crystal  system  functional  remark  result
amorphous SiO2 with one OH group to six Si (modelled as Si36O75H6)  reaction Si-OH + HCl → Si-Cl + H2O of one molecule with one Si-OH bond, at one 1.62 Å bond picked for a low product, with the attacked Si bonded to 4 O, and the leaving O to 1 H and 1 Si at an angle of 124° to the bond  r2SCAN+rVV10  this method missed its lab check on reaction energies; the glass is a bond-switching model  reaction energy ΔE (from the isolated molecule and bare glass, byproduct released as gas, negative if favorable) 0.14 eV
Si(111), with one F on each top Si atom  etch step (*Si)SiF3 + F(g) → *Si• + SiF4(g) (F• breaking the last Si-Si back bond; once the site has reacted with 2 F2), 1.15 nm² cell  HSE06-D3(BJ)//r2SCAN+rVV10  not checked against measurements; an adsorbed atom starts beneath the surface; its electronic state is in doubt  reaction energy from the separated reactants to the adsorbed products, before desorption -5.04 eV; E_des of the gaseous product 0.34 eV
MoNI₂* → MoNI* + I* on the Mo/N-terminated β-Mo₂N(001) surface  -  RPBE//rev-vdW-DF2  this method puts whole depositions too far uphill  ΔE_rxn (species adsorbed separately) -0.76 eV
the reaction CF4* → CF3* + F* on Rh(111)  -  rev-vdW-DF2  not checked against measurements  ΔE_rxn (species adsorbed separately) -0.13 eV